Compound; Space group; Functional; Result
Zr2MoSi2; P4/mbm; r2SCAN meta-GGA; "elastic stiffness constant C11 299 GPa; elastic stiffness constant C12 134 GPa; elastic stiffness constant C13 106 GPa; elastic stiffness constant C33 261 GPa; elastic stiffness constant C44 139 GPa; elastic stiffness constant C66 116 GPa"
BaCaAu; P21/c; r2SCAN meta-GGA; "EFG V_zz (Ba) 3.95 ×10²¹ V/m²; η of the EFG at Ba 0.52; Ba quadrupolar coupling magnitude 22.6 MHz; highest pure quadrupole resonance frequency of barium 11.8 MHz; EFG V_zz (Ca) 2.66 ×10²¹ V/m²; η of the EFG at Ca 0.24"
Hf2V3Pt; R-3m, no. 166; r2SCAN meta-GGA; "unscreened Drude plasma energy 3.18 eV; minimum Drude plasma frequency over polarization directions 2.57 eV; plasmonic figure of merit −ε′/ε″ at 633 nm 0.20; solar-weighted absorptance of an optically thick sample 37 %; visible light transmission (VLT) through a 10 nm film 16 %; interband ε_2 averaged over 800–2500 nm 52"
SrIrSn2; Cmcm, no. 63; r2SCAN meta-GGA; formation energy per atom -0.61 eV/atom
Y2Rh2In; Immm; r2SCAN meta-GGA; "elastic stiffness constant C44 23.0 GPa; elastic stiffness constant C55 30.2 GPa; elastic stiffness constant C66 31.7 GPa"
C6H11N2O4P; P-1, no. 2; r2SCAN+rVV10; calculated minimum direct energy gap 4.25 eV
AuBi2; Fm-3m, no. 225; r2SCAN+rVV10; "L* 88; color coordinate a* -4; CIELAB b* 2; C* 5"
Sc2Mn3; Cmce, no. 64; r2SCAN meta-GGA; "EFG V_zz (Sc) -1.30 ×10²¹ V/m²; η of the EFG at Sc 0.25; Sc quadrupolar coupling magnitude 6.94 MHz; highest pure quadrupole resonance frequency of scandium 1.48 MHz"